Calculated properties

Crystal & Space group & System & Method & Remark & Highest optical phonon frequency at Γ [cm^-1] \\
\hline
Heusler FeCo2Ge & Fm-3m & +1.2% uniaxial strain along [110] & DFT-HSE06 & without LO-TO splitting & 255 \\